We ran DFT (r2SCAN) on Al on Ga's site next to Sn on In's site in InGaZnO4 (P2/m) (Ga and Zn ordered in rows, charge +1, on the In site with 6 O at 2.17 to 2.23 Å, atom: Sn with 6 O at 2.08 to 2.14 Å, part of the defect) and found that its Bader charge of Sn (ground state) is 2.49 e.
When Zr(NMe2)4 adsorbed on Si(100)-(2×1), with one Cl on each dimer atom (coverage 0.85 per nm², reacted: split into ZrC6H18N3Cl (with Cl from the surface, unbound) and C2H6N (on Si), 1 Zr-N bond opened) is calculated with r2SCAN+rVV10 (remark: not checked against measurements; other products may be lower), the reactive adsorption energy from the gas (negative if exothermic) is -0.84 eV.
We ran DD-PBE0 on HSE06 geometries on C on O's site next to C on Si's site in alpha-quartz SiO2 (P3221) (charge -1, spin 1/2, about C1 symmetry, nucleus: Si with 4 O at 1.65 to 1.75 Å and 1 C at 2.08 Å, 2.08 Å from the atom with the most spin) (remark: this charge is never the stable one; the isotropic part lacks core polarization) and found that its isotropic ²⁹Si hyperfine coupling a is 31.3 MHz and its axial ²⁹Si hyperfine coupling b (A∥ = a + 2b) is 1.11 MHz.
We ran LAK + Landauer transport on the Cl-doped (10-11)[1-210] symmetric tilt grain boundary in hcp Ru (substitutional (Ru replaced), solute loading 7.6 atoms per nm²) (remark: the same calculation in r2SCAN missed its lab check on pure metals' clean boundaries; the solute changed the boundary's structure; may not be converged) and found that its specific resistance added to the clean boundary's is 0.457 fΩ m², its specific resistance is 0.745 fΩ m², its mean electron reflection probability is 54.8 % and its Landauer conductance per area is 0.7355 ×10¹⁵ S/m².
When a F_{O} center in monoclinic HfO₂ (charge -1, at a 3-fold site of O, C1 symmetry, atom: the defect's F, with 3 Hf and 2 O as neighbours) is calculated with DFT (r2SCAN), the single-atom (Einstein) wavenumber (stiffest axis, with all other atoms held) is 442 cm-1, the single-atom (Einstein) wavenumber (middle axis, with all other atoms held) is 350 cm-1 and the single-atom (Einstein) wavenumber (softest axis, with all other atoms held) is 217 cm-1.